DFT results

| compound | space group | method | volume per atom [Å^3/atom] |
|---|---|---|---|
| AgInK | Cmcm | DFT-r2SCAN | 29.9 |
| GeMgO6Te | P-31c | r2SCAN+rVV10 | 10.7 |
| As2Ni3Rb | C2/m | DFT-r2SCAN | 18.6 |
| TiNbAs | Pnma | DFT-r2SCAN | 16.7 |